1. rhombohedral barium titanate (space group R3m), Mn replacing Ti (Mn_{Ti}): DD-RSH-CAM distance from the Mn atom to its nearest neighbour, O (charge -1) 1.87 Å, displacement of the Mn atom from the lattice site (charge -1) 0.11 Å, distance from the Mn atom to its nearest neighbour, O (charge -2) 2.17 Å, displacement of the Mn atom from the lattice site (charge -2) 0.13 Å, distance from the Mn atom to its nearest neighbour, O (charge -3) 2.15 Å, displacement of the Mn atom from the lattice site (charge -3) 0.14 Å
2. ordered Hf0.5Zr0.5O2 (space group P-1), Mn replacing Zr (Mn_{Zr}), chemically ordered alloy: DD-RSH-CAM (remark: this charge state isn't settled) distance from the Mn atom to its nearest neighbour, O (charge -1) 1.86 Å, displacement of the Mn atom from the lattice site (charge -1) 0.27 Å, distance from the Mn atom to its nearest neighbour, O (charge -2) 2.09 Å, displacement of the Mn atom from the lattice site (charge -2) 0.07 Å
3. ordered Mg0.5Zn0.5O (space group Pmc21), Mn replacing Mg (Mn_{Mg}), chemically ordered alloy: r2SCAN distance from the Mn atom to its nearest neighbour, O (charge 0) 2.04 Å, displacement of the Mn atom from the lattice site (charge 0) 0.01 Å